DFT results

At the transition-state theory on rev-vdW-DF2//r2SCAN+rVV10 level, the reaction GeH3Cl(g) → GeH3* + Cl* (dissociative adsorption; the two halves go to facing atoms of two dimer rows) at whichever two nearby dimer atoms give the lowest path (bare Si and bare Si) on clean Si(001)-(2×1) (2.36 nm² supercell) (remark: r2SCAN+rVV10 missed its lab check on barriers; a state with two lone dangling bonds may have a lower, spin-polarized form; the saddle may be that of another motion) shows a log10 of the rate constant in s⁻¹ from the adsorbed state at 400 °C of 11.2, a log10 of the rate constant in s⁻¹ from the adsorbed state at 600 °C of 11.3 and a log10 of the rate constant in s⁻¹ from the adsorbed state at 800 °C of 11.5.